Calculated properties

hexagonal La2O3 [P-3m1], Zr on La's site next to interstitial H, charge +1, spin 1/2, about C1 symmetry, nucleus: La with 7 O at 2.33 to 2.94 Å and 1 H at 2.71 Å, 2.71 Å from the atom with the most spin by r2SCAN on HSE06 geometries (remark: hardly checked against measurements for such a metal; this charge is never the stable one; the isotropic part lacks core polarization) → ¹³⁹La Fermi contact hyperfine coupling 42.4 MHz, b(¹³⁹La) (A∥ = a_iso + 2b) 6.91 MHz